Computed values

Cd3MgO4 [P-43m]
functional: PBE
calculated minimum direct band gap: 0.466 eV